Calculated properties

formula  symmetry  functional  sizes of the largest moments within atomic spheres (V) [μB]
triclinic V<sub>3</sub>Ba<sub>2</sub>F<sub>12</sub>  #2  HSE06  1.88